Calculated properties

1. NaBC in P63/mmc, (0001) surface: r2SCAN+rVV10 electron work function 3.05 eV
2. Zr2Ni6Cu in C2/m, (021) surface, no spin: DFT-r2SCAN electron work function 4.28 eV
3. AsCuGa2S2(001) in I-4m2, no. 119, slab: large: the study of adsorption in HSE06 (starting from r2SCAN's structures) Ead of O using HSE06 2.13 eV, Ead of S using HSE06 1.38 eV, ΔΔE_ads(O − S) from HSE06 hybrid DFT 0.753 eV
4. Ca2O8V3(100) in C2/m, no. 12, on: anion: r2SCAN+U H adsorption energy at an anion site -0.24 eV